* HF-induced splitting of Ge(SiH₃)₂(OH)-SiH₃ (SiGe model cluster) at its Ge–Si bond under aqueous conditions, with 3 extra water molecules treated explicitly, 1 mol L⁻¹ etchant, direct pathway involving no adduct: LC-ωPBE-D3(BJ)/SMD//B3LYP-D4 (remark: this method missed its lab check; the change with temperature is unreliable; ωB97M-V's barriers for Ge and SiGe are far above those from measured etch rates) common logarithm of the transition-state theory (TST) rate per bond per second in 1 molar etchant at 80 °C -13.6
* aqueous cleavage of the Si-Si bond of Si(OH)3-SiH2CH3 (a cluster model of carbon-doped silicon) by OH⁻, 3 extra explicit H2O, [etchant] = 1 M, associative pathway: r2SCAN-D4/SMD//B3LYP-D4 (remark: this method missed its lab check; the change with temperature is unreliable; B3LYP-D4 and ωB97M-V disagree, so the saddle may be misplaced) common logarithm of the transition-state theory (TST) rate per bond per second in 1 molar etchant at 80 °C 4.1
* cleavage of the Si–O bond by aqueous NH₂O⁻ in the Si(OH)F₂-OSiH₃ cluster model of SiO₂, 3 extra explicit H2O, [etchant] = 1 M, associative pathway: DLPNO-CCSD(T)/CBS//B3LYP-D4 plus ωB97M-V/SMD solvation (remark: this method missed its lab check; the change with temperature is unreliable) common logarithm of the transition-state theory (TST) rate per bond per second in 1 molar etchant at 80 °C 1.3
* reaction of the F⁻ anion with the silicon nitride model compound Si(OH)₃-N(SiH₃)₂ to break the Si–N bond under aqueous conditions, 3 extra explicit H2O, [etchant] = 1 M, associative pathway: ωB97M-V/C-PCM//B3LYP-D4 (remark: this method missed its lab check; the change with temperature is unreliable; ωB97M-V's Si-N barriers are far below those from measured etch rates) common logarithm of the transition-state theory (TST) rate per bond per second in 1 molar etchant at 80 °C 0.1
* peracetic acid (PAA) oxidation of the Si–Si bond of the Si model cluster SiH(SiH₃)F–SiH₃ in aqueous solution, 3 extra explicit H2O, [etchant] = 1 M, multistep oxidation pathway: r2SCAN-D4/SMD//B3LYP-D4 (remark: this method missed its lab check; the change with temperature is unreliable) common logarithm of the transition-state theory (TST) rate per bond per second in 1 molar etchant at 80 °C 6.6
* the aqueous cleavage of the Si-C bond of Si(CH2SiH3)F2-CH2SiH3 (a cluster model of SiC or SiCO) by F⁻, 3 further explicit waters, etchant at 1 mol/L, associative path: PBE0-D3(BJ)/SMD//B3LYP-D4 (remark: this method missed its lab check; the change with temperature is unreliable; B3LYP-D4 and ωB97M-V disagree, so the saddle may be misplaced) common logarithm of the transition-state theory (TST) rate per bond per second in 1 molar etchant at 80 °C -13.6
* Ge-Ge bond breaking by HF in aqueous germanium etching (cluster model Ge(GeH₃)(OH)₂-GeH₃), 3 extra explicit H2O, [etchant] = 1 M, associative pathway: PBE0-D3(BJ)/SMD//B3LYP-D4 (remark: this method missed its lab check; the change with temperature is unreliable; ωB97M-V's barriers for Ge and SiGe are far above those from measured etch rates) common logarithm of the transition-state theory (TST) rate per bond per second in 1 molar etchant at 80 °C -7.5
* aqueous cleavage of the Si-C bond of Si(OH)3-C≡CH (a cluster model of a low-k film, as made or after a plasma) by OH⁻, 3 extra explicit H2O, [etchant] = 1 M, associative pathway: PBE0-D3(BJ)/SMD//B3LYP-D4 (remark: this method missed its lab check; the change with temperature is unreliable) common logarithm of the transition-state theory (TST) rate per bond per second in 1 molar etchant at 80 °C 3.1